First-principles data

interstitial H near the GeO$_{2}$/Ge(111) interface (site in a-GeO$_{2}$ at 2.2 Å from interface no. 1, coordinated by 1 O in the +1 state and by 1 O in the -1 state) was studied in HISS (remark: one site in one model; the H stays a proton, with its electrons on the stack's own atoms; the same calculation in HSE06 missed its lab check), where its transition level above valence band of Ge (+1/-1) equals 0.93 eV.
Sb replacing the dangling-bond Ge (backed by two Ge and one O) near HfO$_{2}$ on Ge(001) (in the germanium layer, 0.3 Å away from interface 2 with HfO$_{2}$, bottom (001) face) was studied in DFT (r2SCAN) (remark: one site in one model; one charge is only metastable; the same calculation in HSE06 missed its lab check), where its transition level above valence band of Ge (0/-1) equals 0.54 eV.
interstitial H near the Al$_{2}$O$_{3}$/Ge(001) interface (0.7 Å into the amorphous Al2O3 from interface 1, the upper (001) face of Ge against Al2O3, bonded to 1 O at charge +1, bonded to 1 O at charge -1) was studied in HISS (remark: one site in one model; one charge is only metastable; includes a wider rearrangement of the stack; the H stays a proton, with its electrons on the stack's own atoms; its depth differs with its charge; the same calculation in HSE06 missed its lab check), where its transition level above valence band of Ge (+1/0) equals 2.25 eV and its transition level above valence band of Ge (0/-1) equals -1.09 eV.